Simulation summary

TiCl4 adsorbed on bare IrO2(110), coverage 0.83 per nm², reacted: split into TiCl3 (on Ir and O) and Cl (on Ir), 1 Ti-Cl bond opened | rev-vdW-DF2 (remark: the same calculation in r2SCAN+rVV10 missed its lab check; the thin slab distorts; other products may be lower) | energy of reactive adsorption from the gas phase, negative for exothermic adsorption -4.88 eV
MoO$_{2}$Cl$_{2}$ on an otherwise clean Mo(110) surface, coverage 0.89 per nm², reacted: split into MoCl (on Mo), 2 × O (on Mo) and Cl (on Mo), 2 Mo-O and 1 Mo-Cl bonds opened | vdW-DF2 (remark: the same calculation in r2SCAN+rVV10 missed its lab check; other products may be lower) | energy of reactive adsorption from the gas phase, negative for exothermic adsorption -4.10 eV
O$_{2}$ on an otherwise clean Ta(110) surface, coverage 0.81 per nm², reacted: split into 2 × O (on Ta), 1 O-O bond opened | rev-vdW-DF2 (remark: the same calculation in r2SCAN+rVV10 missed its lab check) | energy of reactive adsorption from the gas phase, negative for exothermic adsorption -10.15 eV
TMI on a clean Cu(111) surface, coverage 1.14 per nm², reacted: split into InCH3 (on Cu) and 2 × CH3 (on Cu), 2 In-C bonds opened | r2SCAN+rVV10 (remark: this method missed its lab check; other products may be lower) | energy of reactive adsorption from the gas phase, negative for exothermic adsorption -1.96 eV
acetone adsorbed on Si(100)-(2×1), with one OH and one H on each dimer, and every OH on the same side of the row, coverage 0.85 per nm², reacted: C3H7O (with H from the surface, on Si) | RPBE-D3//r2SCAN+rVV10 (remark: not checked against measurements; other products may be lower) | energy of reactive adsorption from the gas phase, negative for exothermic adsorption -1.37 eV
O$_{2}$ on an otherwise clean Ni(111) surface, coverage 1.20 per nm², reacted: split into 2 × O (on Ni), 1 O-O bond opened | r2SCAN+rVV10 (remark: this method missed its lab check; other products may be lower) | energy of reactive adsorption from the gas phase, negative for exothermic adsorption -4.98 eV
MeSO3H adsorbed on bare Co(0001), coverage 1.19 per nm², reacted: split into CH3SO2 (on Co) and OH (on Co), 1 S-O bond opened | rev-vdW-DF2 (remark: the same calculation in r2SCAN+rVV10 missed its lab check; other products may be lower) | energy of reactive adsorption from the gas phase, negative for exothermic adsorption -2.25 eV
HCOOH adsorbed on hydroxylated wurtzite ZnO(10-10), with 3.0 terminal OH, 3.0 bridging OH and 3.0 H2O per nm², coverage 0.75 per nm², reacted: split into CHO2 (on Zn) and H (on O), 1 O-H bond opened | HSE06-D3//r2SCAN+rVV10 (remark: not checked against measurements; other products may be lower) | energy of reactive adsorption from the gas phase, negative for exothermic adsorption -1.06 eV